DFT (r2SCAN) predicts that NaLiSe (Pnma) has a formation enthalpy of -1.36 eV atom⁻¹.

DFT (r2SCAN) gives Li2SiF6 (P321) a formation enthalpy of -3.38 eV atom⁻¹. Experiment gives Li2SiF6 (P321) a formation enthalpy of -704.4 kcal/mol (298 K).